Simulation summary

r2SCAN+U predicts that the (001) surface of wolframite-type NiMoO$_{4}$ (O termination above O, from the bulk band edges) has an EA of 5.8 eV.
DD-RSH-CAM predicts that the N$_\text{S}$ defect in monoclinic Sr(SCN)$_{2}$ (C2/c) has a (0/+) charge transition level above the VBM of 1.57 eV, a (0/+) charge transition level below the CBM of 4.96 eV, a (−/0) charge transition level above the VBM of 2.79 eV and a (−/0) charge transition level below the CBM of 3.73 eV.